r2SCAN+rVV10 predicts that the Sn₂(BF₄)F₃(001) surface (space group Pnma, #62) (terminated by Sn over F) has a surface energy of 0.17 J/m².

r²SCAN gives the NiPS(100) surface (space group P2₁3, #198) (terminated by PS over 2 Ni) a surface energy of 0.53 J/m².

r²SCAN predicts that the hexagonal VSi₂(0001) surface (terminated by VSi₂ over VSi₂) has a surface energy of 2.08 J/m².

r²SCAN gives the (110) surface of Li4Sr3Si2N6 (space group C2/m) (ending in half a plane of Sr over N) a surface energy of 1.15 J/m².

r2SCAN+rVV10 gives the (112) surface of LaCuTeSe (space group P21/c) (ending in Te (out of La2CuTeSe) over La2CuSe (out of La2CuTeSe) and Se) a surface energy of 0.81 J/m².

r²SCAN predicts that the IrSbP(001) surface (space group P2₁/c, #14) (terminated by Sb over P) has a surface energy of 1.36 J/m².

r²SCAN predicts that the Zr₄Fe₄Si₇(210) surface (space group I4/mmm, #139) (terminated by ZrSi₂ over Si) has a surface energy of 2.39 J/m².

r2SCAN+U predicts that the (1-11) surface of Ni9O10 (space group P-1) (ending in O over Ni, O, Ni, O and Ni) has a surface energy of 1.35 J/m².

r2SCAN+rVV10 gives the (20-1) surface of MnTe2S6 (space group C2/m) (ending in 2 S over S) a surface energy of 0.15 J/m².

r²SCAN gives the KNaMoO₂F₄(111) surface (space group P4/nmm, #129) (terminated by O over MoF₃) a surface energy of 0.10 J/m².

r²SCAN predicts that the Fe₃Al₈(001) surface (space group C2/c, #15) (terminated by Al over Fe, Al and Al) has a surface energy of 1.72 J/m².

r²SCAN predicts that the (121) surface of ScAu4 (space group I4/m) (ending in ScAu4 over ScAu4) has a surface energy of 1.19 J/m².

r²SCAN predicts that the CrB-type YCo(001) surface (terminated by YCo over YCo) has a surface energy of 1.43 J/m².

r²SCAN predicts that the (101) surface of GdRu2Ge2 (space group I4/mmm) (ending in half a plane of Gd over Ru) has a surface energy of 2.03 J/m².

r²SCAN gives the Mg(OH)F(001) surface (space group Pnma, #62) (terminated by H over a half layer of F, O and 2 Mg) a surface energy of 0.59 J/m².

r²SCAN gives the A15 V₃As(211) surface (space group Pm3̄n, #223) (terminated by V over VAs) a surface energy of 2.34 J/m².